First-principles data

Crystal	Symmetry	Case	Theory	Remark	Result
MoNiP₂	P6₃/mmc	uniaxially strained by +2.4% along [0001]	MACE-MPA-0 (machine-learned potential)	-	lowest ω_opt(Γ) (< 0 if imaginary) 87.77 cm⁻¹
Tl2SbBr	P-6m2	-	r2SCAN+rVV10	-	D(E) averaged from about 0.2 eV below to about 0.2 eV above EF 0.221 states/eV per atom
MoNbSe₂Te₂	-	sheet, -1.5% equibiaxial in-plane strain	r2SCAN+rVV10	doubtful	work function Φ 5.20 eV
AlCu₆Ga	Pmm2	-	PET-OMAD-S (machine-learned potential)	-	formation enthalpy -0.17 eV/atom
C₄Ge₂Si₃Sn₃	P3m1	uniaxially strained by +1% along [11̄00]	rev-vdW-DF2	-	average volume per atom 16.9 Å^3/atom
BaO₆PbZr₂	Pmm2	-	SevenNet-l3i5 (machine-learned potential)	-	average volume per atom 15.4 Å^3/atom
AlGeLa	P6̄m2	same cell size and shape as LaGaGe	PBE	-	average electron speed at the Fermi level 3.650 10⁵ m/s
BiSbSe₃	Cc	+2% biaxial strain parallel to (100)	PBE	-	computed lowest direct band-gap energy E_dir 0.934 eV
CuMgO₂	P3m1	P3m1-type order, 25% pairs of dissimilar atoms	PBEsol	-	average volume per atom 11.5 Å^3/atom
CNH₆F	-	sheet	HSEsol	-	computed band-gap energy 6.57 eV
AlInN₄Sc₂	P4/mmm	uniaxially strained by -1% along [001]	PBEsol	-	mean ε_trans 0.256 %
Al₂GaO₆Y	R3	-	PBE0@PBE	-	computed band-gap energy 6.52 eV
Ge₇Pb	P3m1	-	SevenNet-0 (machine-learned potential)	-	average volume per atom 26.3 Å^3/atom
LiNbS₃	R3̄	uniaxially strained by -1.5% along [11̄00]	PBEsol	-	computed lowest direct band-gap energy E_dir 1.078 eV
O₆PbSnZr₂	Pmm2	ε = +1.5% along [010], all other strain components zero	HSE06@PBE	-	computed lowest direct band-gap energy E_dir 2.682 eV
PtRu	P4/mmm	+1.6% biaxial strain parallel to (001)	WC	without LO-TO splitting	highest optical phonon frequency at Γ 204 cm⁻¹